Simulation summary

* one B atom on free-standing monolayer 1H-WS2 with one S vacancy in the upper face, where it lands from above: HSE06-D3(BJ) on r2SCAN+rVV10 geometries net spin moment 1 μ_B, calculated gap between the highest occupied and lowest unoccupied states at Γ for a sheet supercell of 80 atoms 0.65 eV